When a freestanding 1.1-nm-thick (100)-oriented thin film of Al₂Cu (space group I4/mcm, tetragonal) (11-layer slab, Al-terminated on both sides, outermost Al–Al interlayer spacing 1.09 Å before relaxation, ordered F adlayer on the top surface at 3.5 atoms/nm²) is calculated with r2SCAN (remark: partly reconstructed from the ideal cut), the F height above the topmost atom of the film is 1.62 Å and the shortest F–Al adsorbate–substrate distance is 1.66 Å.